{"formula": "Si2GeO6", "sg": "C2", "xc": "MACE-MPA-0+D3(BJ) (machine-learned potential)", "mixing energy relative to SiO2 and GeO2 in the P3221 structure [meV atom⁻¹]": 7.183}